{"compound": "Sr3ZrTi2O9 (strontium zirconium titanium oxide)", "space_group": "P4/mmm", "system": "(001)-plane biaxial strain: +2.4%, cell clamped out of plane", "method": "DFT-PBE", "strain energy per atom [meV/atom]": 16.88, "mean in-plane stress (negative in compression) [GPa]": 8.251}
{"compound": "CsCl-type MgAg", "method": "DFT-PBEsol", "DOS within ~0.2 eV of E_F [states/eV per atom]": 0.280, "average electron speed at the Fermi level [10⁵ m/s]": 12.72, "melting temperature [K]": 1085, "experimental value": "melting point = 820 °C"}